DFT results

With detailed balance with unit sticking on rev-vdW-DF2, we obtain for C2H2 adsorbed on Ru(0001) (remark: this method missed its lab check on binding energies) a desorption rate constant at 200 °C, log10(k/s⁻¹) of -17.1, a desorption rate constant at 300 °C, log10(k/s⁻¹) of -11.2 and a desorption rate constant at 400 °C, log10(k/s⁻¹) of -7.1.
Calculations on surface-bound SiH2I2 on IrSi (011) in the b < a < c axis setting, Si-terminated with detailed balance with unit sticking on rev-vdW-DF2 (remark: this method missed its lab check on binding energies; some starts fell apart, so it may be short-lived) yield a desorption rate constant at 200 °C, log10(k/s⁻¹) of 9.2, a desorption rate constant at 300 °C, log10(k/s⁻¹) of 10.4 and a desorption rate constant at 400 °C, log10(k/s⁻¹) of 11.3.
Calculations on CH2NH adsorbed on Ni-terminated δ-Ni2Si(100) (axes b < a < c) with detailed balance with unit sticking on rev-vdW-DF2 (remark: this method missed its lab check on binding energies) yield a desorption rate constant at 200 °C, log10(k/s⁻¹) of 1.9, a desorption rate constant at 300 °C, log10(k/s⁻¹) of 4.6 and a desorption rate constant at 400 °C, log10(k/s⁻¹) of 6.5.
Calculations on CH3N(CH3)CH2C(CH3)O adsorbed on Cu(111) with detailed balance with unit sticking on optB88-vdW//rev-vdW-DF2 (remark: the same calculation in rev-vdW-DF2 missed its lab check on binding energies) yield a desorption rate constant at 200 °C, log10(k/s⁻¹) of 8.0, a desorption rate constant at 300 °C, log10(k/s⁻¹) of 9.7 and a desorption rate constant at 400 °C, log10(k/s⁻¹) of 10.9.
Calculations on SiBr4 adsorbed on Si-terminated Mo3Si(110) with detailed balance with unit sticking on rev-vdW-DF2 (remark: this method missed its lab check on binding energies) yield a desorption rate constant at 200 °C, log10(k/s⁻¹) of 10.2, a desorption rate constant at 300 °C, log10(k/s⁻¹) of 11.2 and a desorption rate constant at 400 °C, log10(k/s⁻¹) of 11.9.
With detailed balance with unit sticking on r2SCAN+rVV10//rev-vdW-DF2, we obtain for IrF5(ads) on Ir(211) (remark: the same calculation in rev-vdW-DF2 missed its lab check on binding energies) a desorption rate constant at 200 °C, log10(k/s⁻¹) of -35.8, a desorption rate constant at 300 °C, log10(k/s⁻¹) of -26.3 and a desorption rate constant at 400 °C, log10(k/s⁻¹) of -19.7.
Calculations on SiCl3I adsorbed on Si-terminated TiSi(210) (axes b < c < a) with detailed balance with unit sticking on optB88-vdW//rev-vdW-DF2 (remark: the same calculation in rev-vdW-DF2 missed its lab check on binding energies) yield a desorption rate constant at 200 °C, log10(k/s⁻¹) of 7.4, a desorption rate constant at 300 °C, log10(k/s⁻¹) of 8.9 and a desorption rate constant at 400 °C, log10(k/s⁻¹) of 9.9.
Calculations on Co(C5H7O2)2 adsorbed on the (0001) facet of Co (acac: acetylacetonate) with detailed balance with unit sticking on rev-vdW-DF2 (remark: this method missed its lab check on binding energies) yield a desorption rate constant at 200 °C, log10(k/s⁻¹) of -6.7, a desorption rate constant at 300 °C, log10(k/s⁻¹) of -1.8 and a desorption rate constant at 400 °C, log10(k/s⁻¹) of 1.6.